tetragonal Cd4ZnSeTe4 (space group #119)
functional: r²SCAN
average electron effective mass: 0.09 m_e

GeSi5N8 (space group F-43m)
functional: GFN1-xTB (tight binding)
calculated bandgap: 3.7 eV

rhombohedral KInC2O6 (space group #148)
functional: HSE06
calculated direct band gap: 5.994 eV

monoclinic Li2SrI4 (space group #12), in the Li2CaI4 lattice
functional: PBEsol
remark: without LO-TO splitting
highest phonon wavenumber at q = 0 (without LO–TO splitting): 336 cm-1